Be2Sn2PAs3 (C2) by PBEsol+D3(BJ) → computed band gap Eg 0.7 eV
FrRhF6 (R-3) by HSE06 → E_f -1.9 eV per atom
Sb2S2Se (R-3m) by TASK → electron effective mass 0.24 mₑ
NaKSe (P4/nmm) by vdW-DF-cx (remark: without LO-TO splitting) → highest-frequency Γ mode without LO–TO splitting 199 cm-1
Sc3InN4 (P4/mmm), +1% uniaxial strain along [001] by HSE06 → computed band gap Eg 1.4 eV
MoNi2 (P6/mmm) by PET-OMAD-S (machine-learned potential) → second-order elastic constant C44 52.15 GPa, Hill-averaged Poisson ratio 0.347, polycrystalline P-wave velocity 5.976 km/s, transverse wave speed cT in a polycrystalline solid 2.894 km/s, Debye temperature (elastic) 423.8 K
gamma′-TaCo3, +0.75% biaxial strain in the (001) plane by PET-MAD-S 1.6 (machine-learned potential) → wavenumber of the lowest-lying optical phonon at the Brillouin zone centre (negative if imaginary) 172.9 cm-1
ScLiO2 (R-3m) by RPA@r²SCAN → E_f -3.1 eV per atom
Ta3Ir (Pm-3n) by r2SCAN → volume 17 Å³ per atom
cubic Cs2NaAlF6 (Fm-3m), +1% biaxial strain in the (001) plane by r2SCAN (remark: without LO-TO splitting) → highest-frequency Γ mode without LO–TO splitting 531 cm-1
lanthanum indate (LaInO3) (Imma) by SCAN+rVV10 → computed band gap Eg 3.4 eV
beryllium sulphide (BeS) (P42/mnm) by HSE06 → computed lowest direct bandgap 4.958 eV